DFT results

Zn2Sb2O5 (Pbam), non-spin-polarized | r2SCAN+U+rVV10 | theoretical least direct gap: 2.65 eV